Computed values

With r²SCAN+rVV10, we obtain for the ligand transfer F* + HCl → Cl* + HF, which hands Cl to a top Sc atom (originally bonded to 6 F) on sixfold-coordinated site on ScF₃(100) (lateral cell area of 1.62 nm²) a r(Cl-Sc) at the TS, bond formed of 2.70 angstrom, a r(H-F) at the TS, bond formed of 1.51 angstrom, an interatomic H-Cl distance in the activated complex (bond cleaved by the reaction) of 1.35 angstrom, an interatomic F-Sc distance in the activated complex (bond cleaved by the reaction) of 2.50 angstrom and a lower limit of the imaginary vibrational frequency at the transition state of 109 cm-1.